We ran DD-RSH-CAM on F on N's site in Ta3N5 (space group Cmcm) (on the 8f site with 3 Ta neighbours at a mean 2.01 Å) (remark: a further charge may be stable) and found that its upper limit of the stable charge-state range is 2 e and its lowest thermodynamically stable charge state is 0.00 e. We ran ωB97M(2)//PBE0-D3(BJ) on the gas-phase reaction SiF3(StBu) → SiF3 + StBu (remark: not checked against measurements) and found that its bond dissociation enthalpy, ΔH_298 is 395.7 kJ mol⁻¹. We ran rev-vdW-DF2 on the reaction N2* → 2 N* on Sc/Si-terminated ScSi(010) (axes c < a < b) (remark: not checked against measurements) and found that its ΔE of reaction with adsorbates at infinite separation is -0.93 eV. We ran HSE06-D3(BJ)//r²SCAN+rVV10 on the reaction Mg(py)2* + 2 Cl* → Mg vacancy + MgCl2(py)2(g) (py = pyridine) at a top Mg atom (originally bonded to 5 Cl) on MgCl2(10-14) (1.56 nm² cell) (remark: not checked against measurements; a state may be metastable) and found that its energy change on desorption of the etch product is 2.30 eV.